| compound | symmetry | case | method | remark | result |
|---|---|---|---|---|---|
| trigonal TaWC | P3m1 | - | PET-OMat-S (machine-learned potential) | - | shear modulus (Hill average) 126.3 GPa; Young's modulus (Hill average) 327.7 GPa; elastic constant C11 446.5 GPa; elastic constant C12 149.3 GPa; elastic constant C13 193.3 GPa; elastic constant C33 462.8 GPa |
| orthorhombic MnWCoNi | Fmmm | +0.75% biaxial strain in the (001) plane | vdW-DF-cx | doubtful: it includes the strain energy of another functional's geometry | energy relative to the unstrained cell -5.684 meV/atom |
| monoclinic ordered Cd<sub>0.625</sub>Hg<sub>0.375</sub>Te | Pm | Pm order with 54% unlike pairs | r2SCAN | - | volume 35 Å³ per atom |
| VWC | P3m1 | - | SevenNet-l3i5 (machine-learned potential) | - | bulk modulus 260 GPa |